DFT results

Compound; Symmetry; Method; Quadrupole coupling size (Na) [MHz]; Highest NQR line (Na) [MHz]; Field gradient Vzz (Ta) [×10²¹ V/m²]; Field gradient's asymmetry (Ta); Quadrupole coupling size (Ta) [MHz]; Highest NQR line (Ta) [MHz]
KNaNdTaO5; P4/nmm, tetragonal; r²SCAN; 1.71; 0.856; 24.0; 0.00; 1838; 394